Computed values

Compound & Space group & System & Theory & Result \\
\hline
cubic Tl$_{4}$Al$_{3}$Si$_{3}$O$_{12}$Cl & P-43n & - & r²SCAN & energy of formation -2.55 eV per atom \\
K4P2S6 & C2/m & - & r²SCAN & energy of formation -1.04 eV per atom \\
orthorhombic PtHfO$_{4}$ & Cmmm & start: HSE06 & GW (G0W0 from HSE06) & calculated band gap 2.88 eV \\
LaIr2Ge2 & I4/mmm & - & PBEsol with the coupling to phonons & Sommerfeld coefficient γ 5.00 mJ/(mol K²) \\